Simulation summary

| compound | space group | method | mixing enthalpy with respect to Fm-3m CaSe and Fm-3m CaTe [meV/atom] |
|---|---|---|---|
| Ca2TeSe | P4/mmm | DFT-PBE | 32.95 |